formula, symmetry, system, functional, remark, result
tetragonal AgIn₄, "I4/mmm, no. 139", "(110) surface plane, 9.3 Å slab", r2SCAN+D4, doubtful: it includes the strain energy of another functional's geometry, surface energy γ 0.54 J/m²
tetragonal CaIrNiP₂, "I4̄m2, no. 119", "(100) surface plane, 5.9 Å slab", hybrid DFT (HSE06), -, calculated energy gap 0.00 eV
monoclinic ZrS₂Br₂, "C2/m, no. 12", "2D sheet, 1-layer-thick film", r2SCAN+D3(BJ), -, energy of cleavage 0.22 J/m²
alpha-cristobalite beryllium fluoride, "P4₁2₁2, no. 92", "(001) surface plane, 5.0 Å slab", TPSS, -, VBM depth below vacuum 9.43 eV
Ni3AuSb8, R-3, -, DFT (PBEsol), -, mean atomic volume 21.0 Å³ per atom
monoclinic CrRu₂, "C2/m, no. 12", "(100) surface plane, 13.9 Å slab", DFT (r2SCAN), -, density of states within about 0.2 eV of the Fermi energy 1.045 states/eV per atom
TiVC₂, -, "(112̄0)-oriented slab, thickness t ≈ 7 Å (ordered-cell indices)", hybrid DFT (HSE06), -, calculated energy gap 0.00 eV
hexagonal Mg₃Y₃PtPd₂, "P6̄2m, no. 189", "(101̄0) surface plane, 6.3 Å slab", WC, -, density of states within about 0.2 eV of the Fermi energy 0.736 states/eV per atom
purple gold (AuAl₂), -, "Ga on the Au site (Ga(Au)), 7.69% Ga doping", DFT (PBEsol), -, density of states within about 0.4 eV of the Fermi energy 0.268 states/eV per atom
monoclinic Bi₂SO₆, "C2/c, no. 15", "(001) surface plane, 7.8 Å slab", HISS, doubtful: it includes the strain energy of another functional's geometry, surface energy γ 0.31 J/m²
FeCoAl, P3m1, "neutral Fe-on-Co antisite (8-fold site), 36-atom cell, from the pure elements", DFT (r2SCAN), doubtful: a reported test of magnetic order or of stability may not show what is said of it, E_f 0.28 eV
SnSiO3, R-3, "neutral Li interstitial, 30-atom cell, from the pure elements", DFT (r2SCAN), -, E_f 0.51 eV
orthorhombic ordered MnP₀.₅As₀.₅, "Pmn2₁, no. 31", -, DFT (PBEsol), -, density of states within about 0.4 eV of the Fermi energy 0.618 states/eV per atom; spin polarisation in the vicinity of the Fermi level -36.11 %; largest single-site spin moment (m_max) 1.566 μB
rhombohedral VTiCN, "R3m, no. 160", "neutral C interstitial (Cᵢ), relative to the pure elements, supercell of 32 atoms", DFT (PBEsol), -, E_f 3.51 eV
rhombohedral ordered Cd₀.₂₅Zn₀.₇₅O, "R3̄m, no. 166", -, MACE-MPA-0 (machine-learned potential), -, C44 51.78 GPa; Poisson's ratio (Voigt–Reuss–Hill average) 0.350
rhombohedral Au₆InBi₅, "R32, no. 155", -, hybrid DFT (HSE06), -, mean atomic volume 25.1 Å³ per atom
trigonal NaIrS₂, "P3̄m1, no. 164", -, HSEsol, -, effective mass of electrons 0.38 m_e
monoclinic Fe₃Co₂Ni₃B₄, "Cm, no. 8", -, DFT (r2SCAN), -, net magnetic moment μ 0.87 Bohr magnetons per atom
trigonal MgCd₅S₆, "P3m1, no. 156", "Te on the S site (Te(S)) (site 2 of 6), on 1 of 18 sublattice sites", r2SCAN+rVV10, -, calculated max. energy gap near E_F 1.472 eV; calculated electronic gap between occupied and empty levels 1.472 eV
hexagonal MgYbGa₄, "P6̄m2, no. 187", "(112̄0) surface plane, 10.9 Å slab", hybrid DFT (HSE06), -, calculated energy gap 0.00 eV
monoclinic ordered Mg₀.₂₅Zn₀.₇₅O, "C2/m, no. 12", "(001) surface plane, 11.1 Å slab", HSEsol, -, EA 3.66 eV
Sr2CoWO6, I4/m, "(100) surface, 5.5 Å film", PBEsol+DMFT, not the ground state, calculated energy gap 2.39 eV
orthorhombic TaMoCo₅Al, "Amm2, no. 38", -, vdW-DF3-opt2, -, density of states within about 0.4 eV of the Fermi energy 0.856 states/eV per atom
tetragonal NbRh₄Al₅, "P4/mmm, no. 123", "(110) surface plane, 6.3 Å slab", hybrid DFT (HSE06), -, density of states within about 0.2 eV of the Fermi energy 0.431 states/eV per atom
TiAl8, I4/mmm, "(001) surface, 7.8 Å film", GAM, -, WF 4.16 eV
monoclinic Cu₂HfS₃, "P2₁/m, no. 11", "(010) surface plane, 5.5 Å slab", HISS, -, calculated energy gap 1.42 eV
orthorhombic Ti₅Sb, "Cmmm, no. 65", "(010) surface plane, 13.0 Å slab", DFT-LDA, -, density of states within about 0.2 eV of the Fermi energy 1.662 states/eV per atom
rhombohedral CuZn₂GaSe₄, "R3m, no. 160", "neutral Ga-site vacancy (V(Ga)), relative to the pure elements, supercell of 32 atoms", DFT-LDA, doubtful: it includes the strain energy of another functional's geometry, E_f 0.16 eV
rhombohedral AlSnS₂, "R3̄m, no. 166", "(112̄0) surface plane, 8.6 Å slab", HISS, doubtful: it includes the strain energy of another functional's geometry, surface energy γ 0.48 J/m²
MgNiO2, Pmmm, -, DFT (r2SCAN), -, length of lattice vector a 2.954 Å; unit cell dimension b 2.956 Å; unit cell dimension c 4.171 Å
LaYNi2O5, Pm, -, DFT (PBEsol), -, heat of formation -2.37 eV per atom
trigonal Hf₂Ta₃VC₆, "P3m1, no. 156", "neutral Ta-site vacancy (v(Ta)) (site 2 of 3), relative to the pure elements, supercell of 48 atoms", DFT-LDA, doubtful: it includes the strain energy of another functional's geometry, E_f 6.13 eV